Calculated properties

A defect pair of oxygen-site nitrogen and oxygen-site fluorine in bixbyite yttrium oxide (charge +1, spin 1/2, about C1 symmetry, nucleus: Y with 5 O at 2.21 to 2.32 Å and 1 N at 2.48 Å, 2.48 Å from the atom with the most spin) was studied in DD-PBE0 on HSE06 geometries (remark: the isotropic part lacks core polarization), where its isotropic ⁸⁹Y hyperfine coupling a equals -20.7 MHz and its axial ⁸⁹Y hyperfine coupling b (A∥ = a + 2b) equals -6.77 MHz.
The band of the Si-O stretch of O bonded to Hf and Si (one mode per cell) at the reacting site after the step O-H* + SiH3(NSi2H6) → O-SiH3* + disilazane on HfO2(-111) (monoclinic, hydroxylated, terminal OH 2.3/nm², bridging OH 2.3/nm²) (cell area 1.3 nm²) was studied in r2SCAN+rVV10 (remark: not checked against measurements; the product may have lower forms), where its infrared intensity (per cell, field normal to the surface) equals 4.2 km/mol.
Within TASK, interstitial H near the interface of ZrO2/SiO2 on Si(001) (1.3 Å into the amorphous SiO2 from interface 1, the upper (001) face of Si against SiO2, bonded to 1 O at charge +1, bonded to 1 Si at charge -1) (remark: one site in one model; its rebonding leaves an atom further out short of a bond; not converged with the cell's size; its depth differs with its charge; the same calculation in HSE06 missed its lab check) is found to have a transition level above valence band of Si (0/-1) of 0.40 eV.
The recoil ejection of Br from the surface of hydroxylated α-Al2O3(0001), with 15.3 bridging OH per nm², then modified (OH replaced by Br: 0.7 per nm²) (topmost Br, bonded to 1 surface Al atom, initial velocity along the outward normal, 1.37 nm² supercell, T = 0 K) was studied in r2SCAN molecular dynamics (remark: not checked against measurements; it probably comes clear as an ion, and the cost of making it neutral is counted; from the kinematics of one elastic head-on hit from behind, so not a sputtering threshold), where its minimum He ion energy to give the threshold recoil equals 30.1 eV, its minimum Ne ion energy to give the threshold recoil equals 8.50 eV, its minimum Ar ion energy to give the threshold recoil equals 6.16 eV, its minimum Kr ion energy to give the threshold recoil equals 5.48 eV, its minimum Xe ion energy to give the threshold recoil equals 5.82 eV and its minimum electron energy to give the threshold recoil equals 171 keV.
Within DD-PBE0 on HSE06 geometries, a defect pair of a silicon-on-carbon antisite defect and silicon-site arsenic in 4H-silicon carbide (4H polytype, charge 0, spin 1/2, on the hexagonal site of C and the quasi-cubic site of Si, about Cs symmetry, nucleus: Si with 4 C at 1.86 to 1.89 Å, 2.81 Å from the atom with the most spin, mean of 2 alike) (remark: this charge is never the stable one) is found to have a net spin on the atom (in its Voronoi cell) of 0.024 electrons.
The band of the Si-O stretch of OH bonded to Si (mixed with the motion of the slab's own bonds; the lower in wavenumber of 2 such; 3 modes per cell) on SiO2 (amorphous, surface OH: 4.1 nm⁻²) (cell area 1.5 nm²) was studied in rev-vdW-DF2 (remark: such values missed their lab check in r2SCAN+rVV10; one small patch, and a learned potential made the glass), where its harmonic wavenumber (intensity-weighted mean) equals 908 cm-1.
the gas-phase silylation Ni(dmap)2 + Si2H6 → Ni(SiH3)(dmap) + SiH3OCH(CH2N(CH3)2)(CH3) (dmap: 1-dimethylamino-2-propoxide) was studied in transition-state theory with Eckart tunneling on r2SCAN-D4//ωB97X-D3(BJ) (remark: not checked against measurements; part of the path wasn't followed, so the barrier may be higher; needs a change of spin, so may be far slower; another path, which needs no crossing of spins, may set the rate), where its log10 of the rate constant in cm³ molecule⁻¹ s⁻¹ (100 °C, triplet path, high-pressure limit) equals -19.5, its log10 of the rate constant in cm³ molecule⁻¹ s⁻¹ (200 °C, triplet path, high-pressure limit) equals -18.5, its log10 of the rate constant in cm³ molecule⁻¹ s⁻¹ (300 °C, triplet path, high-pressure limit) equals -17.9 and its log10 of the rate constant in cm³ molecule⁻¹ s⁻¹ (400 °C, triplet path, high-pressure limit) equals -17.4.
Within DFT-r2SCAN, Mn substituting for Si at the coincidence interface of tetragonal WSi2(110) with Si-terminated 3C-SiC(111) (one solute atom per 0.71 nm², matched at 4:9 surface cells, rotated by 0.2°, SiC strained by -1.7% and -2.5%) (remark: not checked against measurements; an idealized interface, with no sites tried inside the SiC) is found to have a segregation energy from a substitutional site in bulk WSi2 (negative if bound) (most stable site) of -0.93 eV.
Cleavage along the (10-11) plane of bismuth (space group R-3m) (A7-type, interlayer spacing of 2.01 Å at the cleavage plane) was studied in DFT-r2SCAN, where its traction (at a rigid opening of 0.15 Å) equals 2.69 GPa, its traction (at a rigid opening of 0.3 Å) equals 4.64 GPa, its traction (at a rigid opening of 0.45 Å) equals 5.89 GPa, its traction (at a rigid opening of 0.6 Å) equals 6.58 GPa, its traction (at a rigid opening of 0.8 Å) equals 6.81 GPa and its traction (at a rigid opening of 1.05 Å) equals 6.36 GPa.
Sc in place of one Ni atom 4.4 Å below the Ni-terminated δ-Ni2Si(100) surface (axes b < a < c) was studied in rev-vdW-DF2 (remark: this method missed its lab check on pure metals; the clean slab may be magnetic), where its substitution energy (Sc taken from solid Sc, Ni returned to ferromagnetic solid Ni) equals 0.17 eV.
An O atom (bonded to 2 Ga and 1 Zn; 2.71 Å from the defect) at an O vacancy holding one H (charge -1; as H on metal; the missing O was bonded to 3 Ga; nearest metals Ga at 1.6 Å, Ga at 2.1 Å, Ga at 2.2 Å, Zn at 3.2 Å and Ga at 3.6 Å) in amorphous Ga-Zn-O with Ga:Zn = 5:1 was studied in DFT-r2SCAN (remark: not checked against measurements; a learned potential made the glass; metals trap two of the electrons; without the cell's charged background, about 0.2 eV higher per unit of positive charge; with the core hole its sign may differ), where its initial-state O 1s binding-energy shift (relative to its element's mean in the defect-free film) equals 0.10 eV and its initial-state O 1s binding-energy shift (relative to the same atom without the defect) equals 0.42 eV.
NH2NH on Rh(111) precovered with C5HF6O2 (hfac) at 1.3 per nm² (1.57 nm² cell, hfac: hexafluoroacetylacetonate) was studied in r2SCAN+rVV10//rev-vdW-DF2 (remark: the same calculation in rev-vdW-DF2 missed its lab check on clean surfaces; the slab's lower magnetic state isn't used; the clean surface's cell may differ in width), where its change in adsorption energy from the clean surface (positive if weaker) equals -0.31 eV.